hybrid DFT (HSE06) gives the monoclinic Sr$_{3}$RuC$_{4}$(010) surface (space group C2/m, #12) (3.7 Å film) (remark: doubtful: it includes the strain energy of another functional's geometry) an E$_{surf}$ of 0.77 J/m².

DFT (PBEsol) predicts that a neutral O vacancy defect (Vac$_{O}$) (site 1 of 2) in monoclinic Ba$_{5}$LaO$_{6}$ (space group C2/m, #12) (36-atom cell) has a DOS near E$_{F}$ (about ±0.4 eV) of 0.284 states/eV per atom.

PET-OMat-S (machine-learned potential) gives monoclinic AuCuNi$_{3}$Sn$_{2}$ (space group Cm, #8) a Hill shear modulus of 26.76 GPa, a Young's modulus (Voigt–Reuss–Hill average) of 74.29 GPa, a ν (Hill average) of 0.388, a longitudinal acoustic velocity (polycrystalline average) of 3.847 km s⁻¹, an aggregate shear-wave velocity V$_{S}$ of 1.646 km s⁻¹ and a θ$_{D}$ from elastic constants of 218.9 K.

AM05 gives the tetragonal Hf$_{2}$CN(110) surface (space group P4/nmm, #129) (9.1 Å film) (remark: doubtful) a workfunction of 2.68 eV.

DFT (PBEsol) gives tetragonal Y$_{2}$SbTe (space group P4/mmm, #123) (remark: doubtful) a DOS near E$_{F}$ (about ±0.4 eV) of 0.359 states/eV per atom.

r2SCAN+rVV10 gives a Sn substitutional on Bi (Sn$_{Bi}$) in rhombohedral SrBi$_{2}$O$_{4}$ (space group R$\bar{3}$m, #166) (1 in 8) a substitutional energy of -0.18 eV.

DFT (PBEsol) predicts that K4Li3AgSe4 (space group I-42m) has a Hill shear modulus of 15.85 GPa, a Young's modulus (Voigt–Reuss–Hill average) of 39.93 GPa, a maximum zone-centre phonon frequency ω$_{max}$ of the modelled cell of 351.5 cm^-1, an alloy formation enthalpy from the P4/nmm parent compounds KAgSe and KLiSe of -4.975 meV per atom, a ν (Hill average) of 0.260 and a longitudinal acoustic velocity (polycrystalline average) of 3.772 km s⁻¹.

hybrid DFT (HSE06) gives the orthorhombic BaTeS$_{3}$(001) surface (space group Pnma, #62) (5.5 Å film) an E$_{surf}$ of 0.24 J/m².

HISS predicts that the trigonal Ga$_{3}$As$_{2}$Sb(10$\bar{1}$0) surface (space group P31m, #157) (12.3 Å film) has a calculated energy band gap of 1.66 eV.

HISS gives tetragonal Ir$_{8}$Al$_{7}$Co (space group I4/mmm, #139) (close pair) (remark: doubtful: it includes the strain energy of another functional's geometry) a pairwise interaction energy ΔE$_{int}$ (positive = repulsive) of 0.585 eV.

N12 predicts that the (110) surface of Hf4PdCu (space group P4/mmm) (4.5 Å film) has a DOS near E$_{F}$ (about ±0.2 eV) of 1.296 states/eV per atom.

r2SCAN+rVV10 gives a neutral Sc-on-Bi antisite (Sc$_{Bi}$) in tetragonal Rb$_{2}$Sc$_{2}$Bi$_{2}$Se (space group I4/mmm, #139) (35-atom cell) (remark: doubtful: the average over energy may be far from the value at the Fermi level itself, and can even change the other way) a DOS near E$_{F}$ (about ±0.4 eV) of 0.318 states/eV per atom.

hybrid DFT (HSE06) predicts that a neutral O interstitial defect (O$_{i}$) in triclinic Pb$_{7}$SnS$_{6}$Se$_{2}$ (space group P$\bar{1}$, #2) (32-atom cell, from the pure elements) has a formation energy E$_{f}$ of -0.15 eV.

DFT (r2SCAN) predicts that tetragonal Ta$_{2}$NbRh$_{2}$Co$_{7}$ (space group P4mm, #99) has a DOS near E$_{F}$ (about ±0.4 eV) of 0.786 states/eV per atom.

WC predicts that the tetragonal SrY$_{4}$In$_{5}$(110) surface (space group P4/mmm, #123) (10.6 Å film) has a workfunction of 3.03 eV.

DFT-LDA predicts that rutile vanadium(IV) oxide has a DOS near E$_{F}$ (about ±0.4 eV) of 0.660 states/eV per atom, a spin polarisation near the Fermi level of 47.43 % and a maximum local spin moment of 0.908 Bohr magnetons.